Task: estimate the G0W0 from r²SCAN result for AgTe (silver telluride) in Pnma (after r2SCAN+rVV10 structural relaxation).
Answer: calculated band gap 0.77 eV
In experiments on it, the band gap is 0.73 eV (orthorhombic).